Computed values

With DFT (r2SCAN), we obtain for an O atom (bonded to 4 In; 3.97 Å from the defect) at interstitial H (charge -1; as a hydroxyl; nearest metals In at 2.6 Å, In at 2.7 Å, In at 2.8 Å, In at 2.9 Å and In at 3.1 Å) in amorphous indium-gallium oxide (3:1 In:Ga) (remark: such values missed their lab check; a learned potential made the glass; it may ionize in a larger cell; metals trap two of the electrons, and in HSE06 such forms are almost never as stable as charge +1) a C_Q(¹⁷O) of -1.94 MHz and an asymmetry parameter η of the electric field gradient tensor of 0.77.

Calculations on the reaction [CHO2]* + HfCp(NMe2)3 → NMe2* + [CHO2]Hf(C5H5)(NMe2)2 (HfCp(NMe2)3 = (cyclopentadienyl)tris(dimethylamido)hafnium) at a full inhibitor layer of HCOOH (bound by HCOOH + OH* → CHO2* + H2O; 4.1 per nm²), less one molecule per cell, on a-SiO2 (4.1 OH/nm²) (simulation cell cross-section 1.45 nm²) with rev-vdW-DF2//r2SCAN+rVV10 (remark: not checked against measurements; one patch of a glass that a learned potential made; the separated products may be too high; the slab has a lower form) yield an overall reaction energy, separated reactants to separated products of -0.74 eV.